First-principles data

compound	system	theory	remark	attractive interaction energy with a neighbouring Hf vacancy (negative if repulsive) [eV]
amorphous Hf41Si11N48 with one Hf atom replaced by Ru	mean over sites	RPBE on r²SCAN geometries	not checked against measurements; a learned potential made the glass; some hops differ from the host atom's; some hops don't start from their lowest state; sites were chosen for an easy hop of the host's atom	-0.45